With DFT-r2SCAN, we obtain for an O atom (bonded to 1 In, 1 Ga and 2 Zn; to 1 In, 1 Ga and 1 Zn without the defect; 3.92 Å from the defect) at an O vacancy (charge 0; the missing O was bonded to 3 In and 1 Ga; nearest metals In at 2.2 Å, Ga at 2.2 Å, In at 2.4 Å, In at 2.8 Å and In at 3.0 Å) in low-density amorphous InGaZnO₄ (5.53 g/cm³) (remark: such values missed their lab check; a learned potential made the glass) an electric quadrupole coupling constant C_Q of the O-17 nucleus of 4.91 MHz and an asymmetry parameter η of the electric field gradient tensor of 0.43. Calculations on an In atom (neighbours O at 2.10, 2.11, 2.13, 2.16 and 2.19 Å; nearest metal Zn at 3.06 Å; 2.42 Å from the defect) at an O vacancy (charge +2; the missing O was bonded to 3 In and 1 Zn; nearest metals In at 2.4 Å, In at 2.6 Å, Zn at 2.6 Å, In at 2.7 Å and In at 3.3 Å) in amorphous In-Ga-Zn oxide (In:Ga:Zn = 4:1:1) with r²SCAN ΔSCF (remark: not checked against measurements; a learned potential made the glass; without the cell's charged background, about 0.2 eV higher per unit of positive charge) yield an In 3d core-level shift (CLS) from the mean In binding energy in the pristine film of 0.62 eV.